| Crystal | Space group | experiment | Theory | Remark | Formation energy from the elements [eV atom⁻¹] |
|---|---|---|---|---|---|
| rhombohedral RhNi3Cu3Al | R3m, No. 160 | - | r2SCAN | - | -0.1 |
| orthorhombic CuSbSe | Pmn21, No. 31 | - | r²SCAN-L | doubtful: it includes the strain energy of another functional's geometry | -0.1 |
| tetragonal BaVS2H | P4/mmm, No. 123 | - | PBEsol | - | -1.1 |
| tetragonal titanium digermanide (TiGe2) | I4/mmm, No. 139 | - | OFR2 | - | -0.2 |
| orthorhombic YLu2NbO7 | Cmcm, No. 63 | - | r2SCAN | - | -3.7 |
| MgCu2SiTe4 | Amm2 | - | PBEsol | - | -0.2 |
| cubic TiAu3 | Pm-3m, No. 221 | - | BLYP | doubtful | -0.1 |
| monoclinic Mg2V3O8 | C2/m, No. 12 | - | WC | doubtful: it includes the strain energy of another functional's geometry | -2.6 |
| cubic diyttrium triselenide (Y2Se3) | Ia-3, No. 206 | - | r2SCAN | - | -2.2 |
| monoclinic BaGeAs2O8 | C2/m, No. 12 | - | AM05 | doubtful: it includes the strain energy of another functional's geometry | -1.6 |
| P13C2 | R-3m | - | PBEsol | - | 0.7 |
| cubic Sr2ScNbO6 | Fm-3m, No. 225 | - | SCAN+rVV10 | - | -3.5 |
| monoclinic CsTiSe2 | C2/c, No. 15 | - | r2SCAN | - | -1.5 |
| trigonal In5AlP4Sb2 | P3m1, No. 156 | - | MS0 | doubtful: it includes the strain energy of another functional's geometry | -0.2 |
| VSiC2 | P3m1 | - | HSE06 | doubtful: it includes the strain energy of another functional's geometry | 0.0 |
| cubic potassium germanium fluoride | - | K2GeF6 (P-3m1): formation enthalpy -2.998 eV/atom (298 K) | r2SCAN | - | -3.0 |
| YF3 | P63/mmc | YF3 (orthorhombic, Pnma): formation enthalpy -410.7 kcal/mol (298 K) | HSE06 | doubtful: it includes the strain energy of another functional's geometry | -4.3 |
| monoclinic GaAlBP3 | Cm, No. 8 | - | HSE06 | - | -0.4 |
| orthorhombic NbMoCu2Al4 | C222, No. 21 | - | MACE-MPA-0 (machine-learned potential) | - | -0.2 |
| orthorhombic Zr3GeN | Cmcm, No. 63 | - | r²SCAN+D3(BJ) | - | -1.4 |
| trigonal PbB2F8 | P-3m1, No. 164 | - | r2SCAN | doubtful: it includes the strain energy of another functional's geometry | -2.9 |
| TaV2MoO6 | R3 | - | r2SCAN | - | -2.4 |
| rhombohedral TiInF6 | R-3, No. 148 | - | LDA | doubtful: it relaxed to a cell whose proportions differ from the given one's by over 8% | -3.1 |
| tetragonal KBaAgHfS4 | P-42c, No. 112 | - | MS1 | - | -1.4 |
| rhombohedral In2Ga2SeTe3 | R3m, No. 160 | - | PBEsol | - | -0.3 |
| monoclinic MgCdCl2 | C2/m, No. 12 | - | RPA@r²SCAN | doubtful: it includes the strain energy of another functional's geometry | -1.5 |
| ScHfNi4Al2 | P-6m2 | - | SevenNet-l3i5 (machine-learned potential) | - | -0.6 |
| tetragonal Ag2MnCl4 | I-4, No. 82 | - | r2SCAN | - | -1.0 |
| HfTi2Mo2N5 | R-3m | - | r2SCAN | - | -1.2 |
| tetragonal Zr4RuCo | I422, No. 97 | - | MS2 | - | -0.3 |
| tetragonal Hf2MoPb | P4/mmm, No. 123 | - | r2SCAN | - | -0.1 |
| tetragonal HfCuGeSi | P4/nmm, No. 129 | - | PBEsol | - | -0.5 |